First-principles data

With DFT-r2SCAN, we obtain for LuZr2TaPbC3 (space group P6_3mc, no. 186) an enthalpy of formation of -0.82 eV atom⁻¹.
With DFT-r2SCAN, we obtain for Ti2P3 (space group P6_3/mmc, no. 194) an enthalpy of formation of -0.91 eV atom⁻¹.
With DFT-r2SCAN, we obtain for YRh6As4 (space group P-6m2, no. 187) an enthalpy of formation of -0.75 eV atom⁻¹.
Calculations on Ac3SiS2 (space group Pmma) with DFT-r2SCAN yield an enthalpy of formation of -1.81 eV atom⁻¹.
Calculations on Li3CdSbO5 (space group P-1, no. 2) with DFT-r2SCAN yield an enthalpy of formation of -1.84 eV atom⁻¹.
Calculations on FePd (space group P2/m, no. 10) with DFT-r2SCAN yield an enthalpy of formation of -0.07 eV atom⁻¹.
Calculations on CaIrSi (space group P4/nmm, no. 129) with DFT-PBEsol yield an enthalpy of formation of -0.82 eV atom⁻¹.
Calculations on MoReB4 (space group P-6m2, no. 187) with DFT-r2SCAN yield an enthalpy of formation of -0.40 eV atom⁻¹.
With r2SCAN+rVV10, we obtain for KSi (space group I4_1/acd, no. 142) an enthalpy of formation of -0.13 eV atom⁻¹.
With DFT-r2SCAN, we obtain for LiInN (space group P-6m2) an enthalpy of formation of -0.30 eV atom⁻¹.
Calculations on NiAlCrGeO6 (space group R3, no. 146) with r2SCAN+U yield an enthalpy of formation of -2.25 eV atom⁻¹.
With DFT-r2SCAN, we obtain for Al2Si2O7 (space group Pnma) an enthalpy of formation of -3.08 eV atom⁻¹. Experimentally, Al2Si2O7 (metakaolinite) has a formation enthalpy of -3341 kJ/mol (298 K).
With DFT-r2SCAN, we obtain for PaCoSn (space group F-43m, no. 216) an enthalpy of formation of -0.39 eV atom⁻¹.
With DFT-r2SCAN, we obtain for NaTa2N3 (space group R3m, no. 160) an enthalpy of formation of -1.07 eV atom⁻¹.
With DFT-r2SCAN, we obtain for LiNb3O6 (space group P63/mcm) an enthalpy of formation of -2.58 eV atom⁻¹.
Calculations on TiRhPtAl7 (space group I4mm, no. 107) with DFT-r2SCAN yield an enthalpy of formation of -0.71 eV atom⁻¹.